{"formula": "alpha-Al2O3", "sg": "R-3c", "case": "Ca on Al's site next to Zr on Al's site, charge -1, spin 1/2, about C3 symmetry, nucleus: O with 3 Al at 1.82 to 1.97 Å and 1 Zr at 2.08 Å, 2.08 Å from the atom with the most spin, mean of 3 alike", "xc": "r2SCAN on HSE06 geometries", "remark": "the sign means little, as η is near 1", "¹⁷O quadrupole coupling constant [MHz]": 2.68}
{"formula": "tetragonal (P42/nmc) ZrO₂:Tb with Tb at a cation-site fraction of 6.25% and compensating V_O at an O-site fraction of 1.56%", "case": "unstressed, disorder represented by a single Zr₃₀Tb₂O₆₃ quasirandom cell", "xc": "DFT (r2SCAN)", "remark": "the same calculation in r2SCAN+rVV10 missed its lab check", "energy relative to the polar orthorhombic Pca2_1 phase [meV per formula unit]": 4.1}
{"formula": "V_As defect in the vicinity of the interface between Al₂O₃ and the Ga-terminated (001) surface of GaAs", "case": "distance into GaAs from interface 1 of 4.7 Å, interface 1 being the upper (001) face of GaAs with cation termination, against Al₂O₃, neighbours 4 Ga", "xc": "TASK", "remark": "one site in one model; the same calculation in HSE06 missed its lab check", "+1/-1 CTL relative to the GaAs VBM [eV]": 0.62}
{"formula": "bare (111)-oriented aluminum surface", "case": "ordered monolayer of the thiol C2H6S (R-SH → RS* + ½ H2, R = ethyl)", "xc": "rev-vdW-DF2", "remark": "not checked against measurements; a thicker slab binds a little more weakly; a small difference, which magnifies errors", "differential reaction energy per molecule from 3.63 to 4.15 molecules/nm² (negative = favorable) [eV]": -1.0, "differential reaction energy per molecule from 4.15 to 4.84 molecules/nm² (negative = favorable) [eV]": -1.3}
{"formula": "the aqueous reaction H2O + HfF3(NH2) → NH3 + HfF3(OH)", "case": "undissociated molecules at 1 mol/L in pure water, no explicit solvent", "xc": "LC-ωPBE-D3(BJ)/SMD//B3LYP-D4", "remark": "checked against only a few measurements", "Gibbs free energy of reaction at 25 °C [kJ/mol]": -72.7}
{"formula": "OsSi", "sg": "Pm3̄m", "case": "free-standing (111) slab, 2.97 nm thick,, conduction along [101̄] at 300 K, 35 layers of atoms, each face ending in silicon", "xc": "DFT (r2SCAN)", "remark": "not checked against measurements", "G_ball/W [G₀/nm]": 14.5, "area-normalized ballistic conductance [×10¹⁵ S/m²]": 0.377, "ballistic G/A as a fraction of the bulk value": 0.826, "electrical conductivity normalized to the bulk value for the same constant relaxation time": 0.570}
{"formula": "sixfold-coordinated site on ScF₃(100)", "case": "ligand transfer F* + SiCl2(CH3)2 → Cl* + SiFCl(CH3)2, which hands Cl to a top Sc atom (originally bonded to 6 F), cell area 1.62 nm²", "xc": "ωB97M-V//r2SCAN+rVV10", "remark": "not checked against measurements", "ΔE_ads before reaction (negative if bound) [eV]": -0.98}
{"formula": "aqueous cleavage of the Ge-O bond of Ge(GeH3)(OH)2-OGeH3 (a cluster model of germanium's native oxide) by HF with H3O⁺", "case": "3 more waters included explicitly, 1 mol dm⁻³ etchant with its components already associated, proceeds associatively", "xc": "ωB97M-V/C-PCM//B3LYP-D4", "remark": "this method missed its lab check", "maximum Gibbs energy rise from the reactants or any minimum to a later transition state at 25 °C [kJ/mol]": 27.5, "base-10 logarithm of the per-bond Eyring rate in s⁻¹ at 25 °C and a pre-associated etchant concentration of 1 mol L⁻¹": 8.0}